{"formula": "monoclinic Ga2Al2NSb3", "sg": "Pm", "xc": "MACE-MPA-0 (machine-learned potential)", "volume [Å³ per atom]": 24.9}